DFT results

1. (2×1) Si(001) with H termination everywhere else, band of the antisymmetric C-H stretch of CH3 bonded to Si (2 modes per cell) at the reacting site after the step SiH3CH3(g) → SiH2CH3* + H* (at the two atoms of one dimer (bare Ge and bare Ge)), lateral cell size 2.4 nm²: rev-vdW-DF2 (remark: the product may have lower forms) harmonic freq. (intensity-weighted avg.) 3018 cm-1